## LuIrSn (P-62m, no. 189)
r2SCAN+rVV10 results
volume per atom: 20.0 Å^3/atom

## PbHg2SeS2 (R3m, no. 160)
HSE06+D3 results
volume per atom: 26.4 Å^3/atom

## Rb2PdPb6 (P-62m, no. 189)
r2SCAN+rVV10 results
volume per atom: 35.8 Å^3/atom

## Rb2NaScI6 (Fm-3m)
r2SCAN+rVV10 results
volume per atom: 41.2 Å^3/atom